Computed values

Crystal & Space group & Theory & Result \\
\hline
Ba3CeMn2O9 & P-3m1, no. 164 & r2SCAN+U & average Ba Bader charge 1.57 e; average Ce Bader charge 2.30 e; average Mn Bader charge 1.99 e; average O Bader charge -1.22 e \\
Zr3Ni3PdAs4 & Pm & r2SCAN & average Zr Bader charge 1.63 e; average Ni Bader charge -0.21 e; average Pd Bader charge -0.43 e; average As Bader charge -0.96 e \\